| Crystal | Space group | System | Method | Remark | Result |
|---|---|---|---|---|---|
| SiC | P63mc, hexagonal | O interstitial at the Si-core 90° basal Shockley partial dislocation, 4H polytype, Burgers vector 1/3⟨1-100⟩, line along ⟨11-20⟩, glide plane (0001), core structure: glide set, with the single-period reconstruction, one defect per 12.3 Å of line | DFT-r2SCAN | this method missed its lab check in Si; the clean core has a lower form, which was corrected for | binding energy to the dislocation (positive if they attract, charge 0) 3.73 eV |
| GaAs | F-43m, cubic | Ga substituting for As at the As-core Lomer edge dislocation, Burgers vector 1/2⟨110⟩, line along ⟨110⟩, glide plane (001), core structure: 5/7 ring, one defect per 16.0 Å of line | DFT-r2SCAN | this method missed its lab check in Si; may be much too strong, as the cell's other dislocations add to the shear; includes the potential of a charged line, which depends on the cell; the crystal between the cell's cores is strongly sheared | binding energy to the dislocation (positive if they attract, charge -1) 0.95 eV; binding energy to the dislocation (positive if they attract, charge -2) 1.50 eV |
| Si | Fd-3m | Be on Si's site at the 90° Shockley partial, Burgers vector 1/6⟨112⟩, line along ⟨110⟩, glide plane (111), core structure: glide set, with the single-period reconstruction, one defect per 15.4 Å of line | DFT-r2SCAN | this method missed its lab check; the clean core has a lower form, which was corrected for | binding energy to the dislocation (positive if they attract, Fermi level 0.08 eV above the valence band) 1.10 eV; binding energy to the dislocation (positive if they attract, Fermi level 0.59 eV above the valence band) 0.46 eV |